DFT results

PET-MAD-S 1.6 (machine-learned potential) run on AuCu2 in P63/mmc, neutral C interstitial, 36-atom cell, Cu-rich finished: defect formation enthalpy ΔHf = 3.43 eV
r²SCAN+rVV10 run on NiCu5Al2 in P4/mmm, neutral Al-on-Cu antisite (next to 4 Al, 6 Cu and 2 Ni), 32-atom cell, from the pure elements finished: defect formation enthalpy ΔHf = -0.51 eV
PBEsol run on hexagonal Ni3ZrGe2 in #194, neutral vacancy on the Ni sublattice (VNi) (7-fold site), 36-site supercell, all Δμ = 0 relative to the elemental phases finished: defect formation enthalpy ΔHf = 0.88 eV
PBEsol run on triclinic KSb2Se4 in #2, neutral Se antisite on the Sb site (SeSb) (3-fold site), 28-site supercell, all Δμ = 0 relative to the elemental phases (remark: doubtful) finished: defect formation enthalpy ΔHf = 1.37 eV
r2SCAN run on tetragonal Zn4HfSc3 in #123, neutral Sc antisite on the Hf site (ScHf), 32-site supercell, all Δμ = 0 relative to the elemental phases finished: defect formation enthalpy ΔHf = -0.36 eV
PET-MAD-S 1.6 (machine-learned potential) run on monoclinic ordered In1.5Ga0.5S2Te in #8, neutral vacancy on the In sublattice (VIn) (site 3 of 3), 30-site supercell, all Δμ = 0 relative to the elemental phases finished: defect formation enthalpy ΔHf = 2.67 eV
PBEsol run on orthorhombic Mo14NbTi in #65, neutral Nb antisite on the Mo site (NbMo) (site 3 of 6), 32-site supercell, all Δμ = 0 relative to the elemental phases finished: defect formation enthalpy ΔHf = 0.02 eV
PET-OMat-S (machine-learned potential) run on hexagonal ZnNi6Ta in #187, neutral vacancy on the Ni sublattice (VNi) (site 1 of 2), 24-site supercell, all Δμ = 0 relative to the elemental phases finished: defect formation enthalpy ΔHf = 1.57 eV
r2SCAN run on L11 AgPd in #166, neutral vacancy on the Pd sublattice (VPd), 32-atom host supercell, Pd-rich regime finished: defect formation enthalpy ΔHf = 1.43 eV
HSE06 run on Hf4NbCN4 in Cm, neutral N vacancy (site 4 of 4), 30-atom cell, from the pure elements (remark: doubtful: it includes the strain energy of another functional's geometry) finished: defect formation enthalpy ΔHf = 3.26 eV
MACE-MPA-0 (machine-learned potential) run on rhombohedral Mn8NbHf3 in #160, neutral vacancy on the Mn sublattice (VMn) (site 3 of 4), 36-site supercell, all Δμ = 0 relative to the elemental phases finished: defect formation enthalpy ΔHf = 2.70 eV
r2SCAN run on La14InAl in P4/mmm, neutral O interstitial, 32-atom cell, from the pure elements finished: defect formation enthalpy ΔHf = -5.80 eV